Simulation summary

| formula | space group | method | shear modulus (VRH average) [GPa] | Young's modulus (Voigt–Reuss–Hill average) [GPa] | C11 [GPa] | C12 [GPa] | C13 [GPa] | C33 [GPa] |
|---|---|---|---|---|---|---|---|---|
| MnCoPd | P3m1, #156 | SevenNet-0 (machine-learned potential) | 93.24 | 251.4 | 473.8 | 256.3 | 130.8 | 504.7 |
| Mn₃Rh₂Al₃ | P6̄m2, #187 | SevenNet-0 (machine-learned potential) | 41.87 | 114.0 | 212.2 | 133.7 | 76.84 | 240.1 |